compound & symmetry & system & method & computed VBM–CBM gap [eV] \\
\hline
hexagonal TiSiC2 & P63mc, no. 186 & at 4 gigapascals & r²SCAN & 1.27 \\